Simulation summary

crystal & space group & case & measured & functional & theoretical band-gap energy [eV] \\
\hline
GeC₃Si₁₂ & Pm & - & - & DFT-PBE & 0.00 \\
CsRbK₂Se₆ & Cm & - & - & HSEsol & 1.47 \\
Li₄AlTaO₆(010) surface & Amm2 & 10.3 Å slab & - & DFT-PBEsol & 3.23 \\
La₂O₂Se & P3̄m1 & - & - & DFT-PBE & 2.34 \\
NiFe & P2/m & (001) surface, 22.6 Å film & - & DFT-PBE & 0.00 \\
orthorhombic-I HfO2 & Pbca & (001) surface, 10.1 Å film & bulk HfO2 (monoclinic, P21/c): band gap 6.0 eV (approximate) & HSE06@PBE & 5.07 \\
TaMoCo2 & Pmmm & (110) surface, 6.5 Å film & - & DFT-PBE & 0.00 \\
GaBP₂ & R3m & - & - & HSE06@PBE & 1.07 \\